Calculated properties

DFT-r2SCAN run on NaYbO2 (R-3m) finished: enthalpy of formation = -2.8 eV atom⁻¹
DFT-r2SCAN run on Ca2B6O11 (P4bm) finished: enthalpy of formation = -2.7 eV atom⁻¹; vs experiment: Ca2B6O11 (phase not stated): formation enthalpy = -1290 kcal/mol (single crystal, 298 K)
DFT-r2SCAN run on SrAlSn (P6_3/mmc) finished: enthalpy of formation = -0.5 eV atom⁻¹
r2SCAN+U run on Li5Ni2F12 (P312) finished: enthalpy of formation = -2.5 eV atom⁻¹
DFT-r2SCAN run on Zr2FeH3 (P6_3/mmc) finished: enthalpy of formation = 0.3 eV atom⁻¹
DFT-r2SCAN run on PaAuSi (I4_1md) finished: enthalpy of formation = -0.5 eV atom⁻¹
DFT-r2SCAN run on NdZn (Cmcm) finished: enthalpy of formation = -0.3 eV atom⁻¹
DFT-PBE run on SbF3 (R-3) finished: enthalpy of formation = -2.3 eV atom⁻¹; vs experiment: SbF3 (Ama2): formation enthalpy = -2.37 eV/atom (298 K)
r2SCAN+U run on VO2(M1) (P2_1/c) finished: enthalpy of formation = -2.5 eV atom⁻¹; vs experiment: formation enthalpy = -716.1 kJ/mol (298 K)
DFT-r2SCAN run on BaAl2S4 (Fdd2) finished: enthalpy of formation = -1.7 eV atom⁻¹
PBE0 run on CaLa6Zr6F44 (R3) finished: enthalpy of formation = -4.1 eV atom⁻¹
DFT-r2SCAN run on K7CuF9 (P4/mmm) finished: enthalpy of formation = -2.8 eV atom⁻¹
r2SCAN+D4 run on B4S6Cl4 (P1) finished: enthalpy of formation = -0.6 eV atom⁻¹
DFT-r2SCAN run on zb-MnAs finished: enthalpy of formation = -0.2 eV atom⁻¹; vs experiment: MnAs (hexagonal, P63/mmc): formation enthalpy = -57 kJ/mol (298 K)
DFT-r2SCAN run on Be5GeO4N2 (P-4m2) finished: enthalpy of formation = -2.2 eV atom⁻¹
DFT-r2SCAN run on Sr2NiFeN2 (P4_2/mnm) finished: enthalpy of formation = -0.6 eV atom⁻¹
DFT-r2SCAN run on LuCr2Al4 (I4/mmm) finished: enthalpy of formation = -0.3 eV atom⁻¹
r2SCAN+rVV10 run on CsCl (P-6m2) finished: enthalpy of formation = -2.3 eV atom⁻¹; vs experiment: CsCl (Pm-3m): formation enthalpy = -433 kJ/mol (298 K)
DFT-r2SCAN run on Sr2ScVO6 (I4/m) finished: enthalpy of formation = -3.2 eV atom⁻¹
DFT-PBEsol run on HfNiBe (Pnma) finished: enthalpy of formation = -0.4 eV atom⁻¹
DFT-r2SCAN run on Ca3Pt2Au2 (R3) finished: enthalpy of formation = -0.9 eV atom⁻¹
r2SCAN+rVV10 run on Cd2AuInTe4 (I-42m) finished: enthalpy of formation = -0.4 eV atom⁻¹
DFT-r2SCAN run on Cs2CuBeF6 (P2_1/m) finished: enthalpy of formation = -2.8 eV atom⁻¹
DFT-PBE run on TiNb (Fd-3m) finished: enthalpy of formation = 0.0 eV atom⁻¹
DFT-r2SCAN run on ScFeC2 (P4/nmm) finished: enthalpy of formation = -0.3 eV atom⁻¹
r2SCAN+rVV10 run on InBr3 (C2/m) finished: enthalpy of formation = -1.0 eV atom⁻¹; vs experiment: formation enthalpy = -428.9 kJ/mol (298.15 K)
DFT-r2SCAN run on Li3Be2V2F13 (P312) finished: enthalpy of formation = -3.3 eV atom⁻¹
r2SCAN+U run on Ca5MnO6 (C2/m) finished: enthalpy of formation = -3.1 eV atom⁻¹
DFT-r2SCAN run on NaTbO2 (C2) finished: enthalpy of formation = -3.0 eV atom⁻¹
DFT-r2SCAN run on MgV3(BO3)2(CO3)2 (P-1) finished: enthalpy of formation = -2.3 eV atom⁻¹
r2SCAN+U run on Pb2VTcO6 (Cc) finished: enthalpy of formation = -1.8 eV atom⁻¹
DFT-r2SCAN run on Cs2Te (P4_2/mnm) finished: enthalpy of formation = -1.1 eV atom⁻¹; vs experiment: Cs2Te (Pnma): formation enthalpy = -361.42 kJ/mol (solution calorimetry)